DFT results

crystal & space group & case & theory & remark & result \\
\hline
ordered NbAs$_{0.25}$P$_{0.75}$ & Pc, No. 7 & neutral As vacancy, vs. pure elements, 32 atoms/cell & WC & doubtful: it includes the strain energy of another functional's geometry & E$_{form}$ 3.9 eV \\
ordered In$_{0.2}$Al$_{0.8}$P$_{0.4}$As$_{0.6}$ & Imm2, No. 44 & Sn-for-Al substitution (site 1 of 4), on 1 of 12 sublattice sites & MACE-MPA-0 (machine-learned potential) & - & substitution energy E$_{sub}$ 1.2 eV \\
Ni$_{2}$HfGe$_{2}$ & P4/nmm, No. 129 & (1 0 0) surface plane, 7.5 Å slab & DFT (LDA) & doubtful: it includes the strain energy of another functional's geometry & surface energy 1.9 J m-2 \\
CrB4 & Pnnm & - & hybrid DFT (HSE06) & - & computed band-gap energy 0.0 eV \\
ordered Cd$_{0.5}$Hg$_{0.5}$Se$_{0.25}$Te$_{0.75}$ & Amm2, No. 38 & S-for-Te substitution (site 2 of 2), on 1 of 12 sublattice sites & r²SCAN+D3(BJ) & - & computed energy of the lowest unoccupied state relative to the highest occupied state 0.143 eV \\
Na$_{2}$PdH$_{6}$ & Fm$\bar{3}$m, No. 225 & - & r²SCAN+rVV10 & - & average volume per atom 10 Å³ per atom \\
B$_{3}$P$_{2}$As & Pmm2, No. 25 & Be-for-B substitution (site 2 of 4), on 1 of 12 sublattice sites & GFN1-xTB (tight binding) & - & computed max. energy gap near E$_{F}$ 1.663 eV; computed energy of the lowest unoccupied state relative to the highest occupied state 0.000 eV \\
Ti2NbSi6 & C222 & (001) surface, 13.1 Å film & BEEF-vdW & - & workfunction 4.1 eV \\